Computed values

hexagonal Mg2Cu3Ga in P6_3/mmc by PBEsol => stiffness matrix element C33 214.4 GPa, stiffness matrix element C44 53.78 GPa, VRH Poisson's ratio 0.239
cubic TbRuGa3 in Pm-3m by HSE06 => DOS within ~0.4 eV of EF 0.299 states/eV per atom, near-EF spin polarization -0.36 %, largest single-site spin moment (m_max) 6.054 μB